Simulation summary

| compound | symmetry | system | method | remark | result |
|---|---|---|---|---|---|
| tetragonal Co2 Ge2 U1 | I4/mmm | - | PBEsol+SOC | doubtful: the cells may be in different spin or electronic states, so their differences needn't come from the stated change | magnetization M 0.00 μB per atom |
| monoclinic C14H24Si2 | C2/m | pressure: 1.5 GPa | HISS | - | calculated electronic band gap 5.91 eV |